First-principles data

Y2ZrAs3 [I4/mmm], (100) surface, 8.0 Å thick film by mBEEF (remark: doubtful: it includes the strain energy of another functional's geometry) → E_surf 1.22 J/m^2
Sc2Cu3Ga [R-3m], Cd(Ga) center, substitution level 1/4 by GGA-PBEsol → ΔE_sub 1.23 eV
In4N2PAs [P1], O(N) center (site 1 of 2), substitution level 1/8 by vdW-DF-cx → mean density of states in a window of roughly ±0.4 eV centred on E_F 0.124 states/eV per atom
Rb2AcLaS4 [P2/m], As substituting for S (next to 2 Ac, 1 La and 3 Rb), 1 in 16 by GGA-PBEsol → total spin magnetic moment of the cell 1 μ_B, largest single-site spin moment (m_max) 0.544 μ_B
NbRu2NiAl2 [Amm2] by HSE → theoretical electronic band gap 0.00 eV
Tl5F3Br2 [C2/m], (010) surface, 4.3 Å thick film by HSE → E_vac − E_VBM 5.76 eV
Mg4Au2Ag3 [P-3m1], Cd substituting for Ag (14-fold site), 1 in 12 by HSE → ΔE_sub -0.05 eV
Rb [I4/mmm], (001) surface, 10.7 Å thick film by r²SCAN (remark: doubtful) → mean density of states in a window of roughly ±0.2 eV centred on E_F 1.102 states/eV per atom
Y4RuPt3 [P4/mmm], (110) surface, 4.8 Å film by r2SCAN+SOC (remark: doubtful: it includes the strain energy of another functional's geometry) → E_surf 1.16 J/m^2
stannite-type Cu2HgGeS4, Si(Hg) center, substitution level 1/4 by SevenNet-l3i5 (machine-learned potential) → ΔE_sub 0.16 eV
Lu2C3N6 [R-3c] by GGA-PBEsol → theoretical maximum gap around the Fermi energy 3.963 eV, theoretical HOMO-LUMO energy gap ΔE_HL 3.963 eV
Pt2In3 [P-3m1], Pd(In) center (6-fold site), substitution level 1/18 by GGA-PBEsol → unit cell dimension a 4.535 angstrom, cell length c 5.500 angstrom, average distance from the dopant site to its 6 nearest neighbors 2.836 angstrom, change in cell volume per atom -0.706 %